CoAuF8 (C2/m); r2SCAN+U; formation enthalpy: -1.41 eV/atom
LaIrH6 (Pa-3); r2SCAN; formation enthalpy: -0.61 eV/atom
NaMn3O6 (Cmmm); r2SCAN; formation enthalpy: -1.94 eV/atom
germanium (P3m1); r2SCAN; formation enthalpy: 0.09 eV/atom
Lu4Ta2O11 (Cm); PBE; formation enthalpy: -3.26 eV/atom
Na2MnSe3 (C2/m); r2SCAN+rVV10; formation enthalpy: -0.99 eV/atom
Mn2TeI2 (Cc); r2SCAN; formation enthalpy: -0.64 eV/atom
K3CuGe4 (Pmmn); PBE; formation enthalpy: -0.20 eV/atom
La(OH)3·H2O (Pm); r2SCAN+D4; formation enthalpy: -1.75 eV/atom
K3InF6 (P2_1/c); r2SCAN; formation enthalpy: -3.00 eV/atom
CaTiN2 (P4/nmm); PBE; formation enthalpy: -1.40 eV/atom
alpha-cobalt diiodide (P-3m1); r2SCAN+U+rVV10; formation enthalpy: -0.28 eV/atom; vs measured: formation enthalpy = -88.7 kJ/mol (298 K)
Ca3PdBr4 (P-3m1); r2SCAN+rVV10; formation enthalpy: -1.79 eV/atom
rhenium(V) fluoride (I4/m); r2SCAN+rVV10; formation enthalpy: -2.30 eV/atom
DyCuGe2 (Cmcm); r2SCAN; formation enthalpy: -0.56 eV/atom
ScIrSn (Imm2); PBE; formation enthalpy: -0.79 eV/atom
Mn2GeS4 (Pnma); r2SCAN+rVV10; formation enthalpy: -0.82 eV/atom
europium(III) oxyiodide (P4/nmm); r2SCAN+rVV10; formation enthalpy: -2.54 eV/atom
CaCoF5 (C2/c); r2SCAN+U; formation enthalpy: -3.06 eV/atom
Mn2Ni2GeAs (P-6m2); r2SCAN; formation enthalpy: -0.27 eV/atom
PbLuAgF6 (P-6); PBE0; formation enthalpy: -2.93 eV/atom
K2W3O10 (I4/mmm); r2SCAN; formation enthalpy: -2.28 eV/atom
ScWO4 (P2_1); r2SCAN+U; formation enthalpy: -2.88 eV/atom
NaHf2AsS3 (P-1); r2SCAN; formation enthalpy: -1.55 eV/atom